Within r2SCAN+rVV10, a free-standing Hf$_{0.5}$Zr$_{0.5}$O$_{2}$ slab (parent phase: polar orthorhombic Pca21, orientation: (111), cation layers: 5) (polar along c, Hf and Zr ordered in alternate layers, after adsorption of 5 H$_{2}$O on each face of the 45 Å² cell) (remark: not checked against measurements) is found to have a mean cation–O bond length for 3-coordinate O on the negatively polarized surface of 2.11 Å, a mean net atomic charge from Bader analysis for oxygen bonded to 3 cations on the face at the negative end of the polarisation of -1.32 e, a mean cation–O bond length for 4-coordinate O on the negatively polarized surface of 2.18 Å, a mean net atomic charge from Bader analysis for oxygen bonded to 4 cations on the face at the negative end of the polarisation of -1.34 e, an average M–OH bond length for OH attached to 1 metal center at the P− surface of 2.08 Å and a mean Bader charge on OH bonded to 1 cation at the negative polar face of -0.67 e.
Within r2SCAN+rVV10, a free-standing rhombohedral (R3) HfO$_{2}$(111) slab with 5 cation layers (indexed on a 5.1 × 5.1 × 5.1 Å cell, at -1.5% biaxial strain, bare, faces named by its polarization as cut) (remark: not checked against measurements; the film left that phase as it relaxed, and what it became depends on the search) is found to have a mean cation–O bond length for 3-coordinate O on the negatively polarized surface of 2.19 Å, a mean net atomic charge from Bader analysis for oxygen bonded to 3 cations on the face at the negative end of the polarisation of -1.34 e, a mean cation–O bond length for 4-coordinate O on the negatively polarized surface of 2.18 Å and a mean net atomic charge from Bader analysis for oxygen bonded to 4 cations on the face at the negative end of the polarisation of -1.34 e.
an unsupported 5-cation-layer ZrO$_{2}$ (101) slab cleaved from the tetragonal P42/nmc phase (Miller indices based on a 3.6 × 3.6 × 5.2 Å unit cell, each surface carrying 4 extra O in peroxide form per 45 Å² cell) was studied in r2SCAN+rVV10 (remark: not checked against measurements), where its mean d(M–O_3c) on the lower-E$_{vac}$ face equals 2.10 Å, its mean net Bader charge of O with 3 nearest-neighbor cations at the face with the lower E$_{vac}$ equals -1.29 e, its mean d(M–O_4c) on the lower-E$_{vac}$ face equals 2.18 Å, its mean net Bader charge of O with 4 nearest-neighbor cations at the face with the lower E$_{vac}$ equals -1.35 e, its mean bond length of peroxide O bound to 2 cations (at the face with the lower vacuum level) equals 2.19 Å and its mean Bader charge of peroxide O bound to 2 cations (at the face with the lower vacuum level) equals -0.65 e.